According to r²SCAN, BiCd2O2(PO4) (Pnma) has a net magnetic moment μ of 0.0 μ_B/atom.
At the r²SCAN level, MgNi2Tb5 (I4/mcm) shows a crystal density of 7.71 g/cm^3, a decomposition energy ΔEd (compound minus competing phases) of 59 meV atom⁻¹ and a total DOS at the Fermi energy of 0.91 per eV per atom.
At the VASP (LDA) level, 30 nm thick Ge layer doped with 4×10²⁰ cm⁻³ Ga on a substrate with 1×10¹⁶ cm⁻³ P after annealing for 0.003 s at 850 °C shows an activated dopant concentration at the surface of 38.1 10¹⁹ cm⁻³.
At the a learned potential, harmonic, on a structure that the potential relaxed and DFT didn't level, VNi2Pd4Pt3 (P2/m) shows a lowest Γ-point optical phonon frequency from a machine-learned potential (negative if imaginary) of 56 cm^-1, a highest Γ-point phonon frequency without LO-TO splitting (machine-learning potential) of 282 cm^-1, a phonon ω_min over cell-doubling q (ML potential, < 0 if imaginary) of 27 cm^-1, a frequency of the most unstable phonon mode with a machine-learned interatomic potential (negative, or 0 if all modes are stable) of 0 cm^-1, an upper limit of the phonon spectrum predicted by an ML potential of 294 cm^-1 and an average vibrational frequency calculated with a machine-learned force field of 157 cm^-1.
According to VASP (PBE), 0.66 µm of Al3InAs4, doped to 1e15 cm⁻³ has a breakdown voltage VB of 29.2 V, a log₁₀ tunnelling current density at breakdown of -10.4 A/cm² and a field at which a hole creates 10⁴ electron–hole pairs per centimetre travelled of 0.480 MV/cm.
According to r²SCAN, Ba4Li3P2Pd (R3m) has a computed energy gap of 0.0 eV.
According to r²SCAN+rVV10, Tl3AlSe4 (I-42m) has a mean atomic volume of 27 A^3/atom.
At the VASP (PBEsol with hybrid band edges) level, GaN:Mg ([Mg] = 10^15.8 cm⁻³, growth temperature 1400 °C, anion share 0.9) shows an acceptor binding energy of 0.529 eV.
At the DFT code (PBE) level, the Ru(0001)-supported Os3Au overlayer (applied strain −1%, 150 °C, 100 Pa) (remark: counted from water less hydrogen) shows a ΔE_O of -0.21 eV.
At the r²SCAN level, Cu3Mg2O6Sb (C2/m) shows a mean atomic volume of 12 A^3/atom.
At the r²SCAN+rVV10 level, PtTc6W (Fm-3m) shows a mean atomic volume of 14 A^3/atom.
According to GGA-PBEsol, Si(111) with mixed Br/CH3/P termination (1/3 ML each) under −2% strain has an E_grafting of -0.237 eV per site.
At the r²SCAN level, HgN2PbTh2 (P4mm) shows a mean atomic volume of 23 A^3/atom.
At the HSE level, CsOH (Pnma) shows a computed energy gap of 4.9 eV.
According to r²SCAN+U, CrGeLiO4 (Pmc2_1) has a decomposition energy ΔEd (compound minus competing phases) of 39 meV atom⁻¹.
At the r²SCAN level, the (110) surface of HfZr2 (Cm) shows a surface energy σ of 2.1 J/m2.